First-principles data

| Formula | Symmetry | System | Method | Result |
|---|---|---|---|---|
| iridium | Fm-3m | rhenium replacing iridium at the 60-degree (1/2)⟨110⟩ dislocation, Burgers vector 1/2⟨110⟩, line along ⟨110⟩, glide plane (111), one defect per 8.1 Å of line | DFT (PBEsol) | nearest-neighbor distance of Re in the bulk 2.68 Å; Löwdin charge of Re in the bulk 0.19 e |
| aluminum | Fm-3m | substitutional Re on the Al site at the 1/2⟨110⟩ edge dislocation, Burgers vector 1/2⟨110⟩, line along ⟨112⟩, glide plane (111), one defect per 9.8 Å of line | DFT (PBEsol) | Re nearest-neighbour distance at the dislocation core 2.62 Å; Löwdin Q(Re), core site 0.06 e; core-centre distance of the minimum-energy site 4.7 Å; Voronoi excess volume of its most favourable core site before segregation -1.9 % |